DFT results

DFT (r2SCAN) run on H6K2LiRh (Fm-3m) finished: bulk modulus = 33 GPa
DFT (r2SCAN) run on Pd21V4 (I4/m) finished: bulk modulus = 178 GPa
DFT (r2SCAN) run on AlNb6Ni (201) surface (Pm-3) finished: surface energy = 2.39 J/m²
r²SCAN+rVV10 run on CdSe4Th5 (C2/m) finished: volume = 27.1 Å³ per atom
r²SCAN+rVV10 run on CoNb2Mo2S8 (Imm2) finished: formation energy = -1.00 eV per atom
hybrid DFT (HSE06) run on MgCdGe2P4 (I-4) finished: computed least direct gap = 2.19 eV, density = 3.79 g/cm³, energy above competing phases = -1 meV/atom
DFT (r2SCAN) run on B4Co4LaTh (110) surface (F222), spin polarization neglected finished: work function = 3.78 eV
DFT (r2SCAN) run on Cr25Ge3 (P-4m2) finished: formation energy = 0.01 eV per atom